DFT results

Within hybrid DFT (HSE06), gallium aluminum arsenide (Ga2Al7As9) in #157 is found to have a calculated minimum direct energy gap of 2.30 eV and a calculated E_gap with SO coupling of 1.95 eV.